Computed values

Within hybrid DFT (HSE06), C₈H₂₄As₆BiN₂RbS₁₂ (R3̄, no. 148) is found to have a computed band gap Eg of 2.8 eV. intermetallic Mn₂Pt₄Zn₃ (C2/m, no. 12) was studied in DFT (r2SCAN), where its N(EF) equals 0.28 per eV per atom. intermetallic ErPtIn (P6̄2m, no. 189) was studied in DFT (r2SCAN), where its average Bader volume per Er atom equals 15.7 Å^3, its average Bader volume per Pt atom equals 27.0 Å^3 and its average Bader volume per In atom equals 20.7 Å^3. the magnesium zirconium nitride MgZr₃N (Pmmm, no. 47) was studied in DFT (r2SCAN), where its enthalpy of formation equals -0.8 eV per atom. the cobalt niobium sulfide CoNb₂S₆ (P1̄, no. 2) was studied in r2SCAN+rVV10, where its average Bader volume per Co atom equals 12.0 Å^3, its average Bader volume per Nb atom equals 11.7 Å^3 and its average Bader volume per S atom equals 22.6 Å^3. CuMg5O6 (C2/m) was studied in DFT (r2SCAN), where its ratio of bulk modulus to shear modulus equals 1.51, its longitudinal sound velocity vL equals 8.67 km s⁻¹, its sound velocity vT (shear mode) equals 5.15 km s⁻¹, its mean acoustic wave velocity equals 5.70 km s⁻¹, its TD equals 806 K and its κph,min equals 2.4 W/m·K. Within hybrid DFT (HSE06), C4H4O6Pb (P212121) is found to have a computed smallest direct gap of 5.43 eV, a computed energy gap including spin-orbit interaction of 4.91 eV and a computed spin-orbit-corrected direct band-gap energy of 5.03 eV. intermetallic Ca₂ScPd₃ (P4/mmm, no. 123) was studied in DFT (r2SCAN), where its unscreened Drude plasma frequency ħω_p equals 5.07 eV, its minimum unscreened plasma energy over polarizations equals 4.96 eV, its lowest plasmon energy ħω_pl equals 10.15 eV, its −ε′/ε″ (633 nm) equals 1.2, its percentage of solar radiation absorbed by an opaque slab equals 33 % and its luminous transmittance of a 10 nm thick film equals 50 %. intermetallic YScAu₆ (C2/m, no. 12) was studied in DFT (r2SCAN), where its volume equals 19 A^3/atom. Within DFT (r2SCAN), Hf2TiAlN (P4/mmm) is found to have a number of electrons in occupied 5d states per Hf atom of 3.0, a DOS-weighted average of E − EF over occupied Hf 5d states of -2.68 eV, a number of electrons in occupied 3d states per Ti atom of 2.8, a DOS-weighted average of E − EF over occupied Ti 3d states of -2.04 eV, a number of electrons in occupied 3p states per Al atom of 2.4 and a DOS-weighted average of E − EF over occupied Al 3p states of -2.85 eV. Within r2SCAN+rVV10, C₁₇H₁₀BrNO₄ (P2₁, no. 4) is found to have a number of electrons in occupied 2p states per N atom of 1.8, a normalized first moment of the occupied N 2p projected density of states about the VBM of -7.93 eV, a number of electrons in occupied 4p states per Br atom of 5.0 and a normalized first moment of the occupied Br 4p projected density of states about the VBM of -2.05 eV. the hafnium nitride Hf₅N₂ (C2/c, no. 15) was studied in DFT (r2SCAN), where its N(EF) equals 0.56 per eV per atom. Within DFT (r2SCAN), intermetallic LaYNi₂Al₄ (Amm2, no. 38) is found to have a N(EF) of 0.47 per eV per atom. the nickel aluminum silicide Ni₃AlSi₂ (P3̄m1, no. 164) was studied in DFT (r2SCAN), where its unscreened Drude plasma frequency ħω_p equals 6.21 eV, its minimum unscreened plasma energy over polarizations equals 5.85 eV, its lowest plasmon energy ħω_pl equals 20.65 eV, its −ε′/ε″ (633 nm) equals 0.14, its percentage of solar radiation absorbed by an opaque slab equals 40 % and its luminous transmittance of a 10 nm thick film equals 25 %. the potassium calcium iridium oxide K₃CaIrO₆ (R3̄c, no. 167) was studied in DFT (r2SCAN), where its number of electrons in occupied 3p states per K atom equals 6.0, its DOS-weighted average of E − EF over occupied K 3p states equals -12.28 eV, its number of electrons in occupied 5d states per Ir atom equals 5.8, its DOS-weighted average of E − EF over occupied Ir 5d states equals -5.63 eV, its number of electrons in occupied 2p states per O atom equals 5.0 and its DOS-weighted average of E − EF over occupied O 2p states equals -2.33 eV. NiCo2Mn3(PO4)6 (P1) was studied in r2SCAN+U, where its principal EFG component Vzz at the Ni site equals 0.56 ×10²¹ V/m², its quadrupole asymmetry parameter for nickel equals 0.08, its size of the Ni NMR quadrupolar coupling CQ equals 2.18 MHz and its highest pure quadrupole resonance frequency of nickel equals 1.09 MHz.